Computed values

Formula  Space group  Case  Functional  Ionisation energy [eV]
SrTaF<sub>7</sub>(0 1 0)  P2<sub>1</sub>/m  7.2 Å thin film  hybrid DFT (HSE06)  10.97
BiGaO<sub>3</sub>(0 0 1)  P2<sub>1</sub>/c  11.3 Å thin film  DFT (r2SCAN)  6.00
Ag<sub>2</sub>S<sub>3</sub>(1 0 0)  Fdd2  6.0 Å thin film  r²SCAN+D4  5.72
RbCl<sub>2</sub>(1 0 0)  I4/mmm  4.5 Å thin film  HISS  7.49